Calculated properties

tetragonal ordered InP0.5As0.5 [P-4m2] by GGA-PBEsol -> mean atomic volume 26.8 Å3/atom
LuTa3O9 [Pnma] by r²SCAN (remark: without LO-TO splitting) -> ω_max(Γ) 909 cm^-1